DFT results

| Compound | Symmetry | Case | Method | Remark | Result |
|---|---|---|---|---|---|
| Mn₃Pt₃SbP₂ | P-6 | - | r2SCAN meta-GGA | - | magnetization M 1.30 μ_B/atom |
| Al₂PSb | R3m | +2.4% shear deformation between [1-100] and [11-20] | DFT (PBEsol) | without LO-TO splitting | highest phonon wavenumber at q = 0 (without LO–TO splitting) 418 cm^-1 |
| HfZrW3Ti3Si8 | Pmm2 | - | DFT (PBE) | - | longest Zr–neighbour distance in the first coordination sphere 3.136 angstrom |
| Ga₂AlBAs₄ | Pm | external pressure of 3 GPa | PBE+D3(BJ) | - | calculated energy band gap 0.51 eV |